Computed values

## MnPt2 (space group I41/amd)
MACE-MPA-0 (machine-learned potential) results
lowest zone-center optical phonon frequency (negative if imaginary): 47.40 cm^-1

## Ag6 Au2 In1 (space group Immm, orthorhombic)
MACE-MPA-0 (machine-learned potential) results
lowest zone-center optical phonon frequency (negative if imaginary): 61.54 cm^-1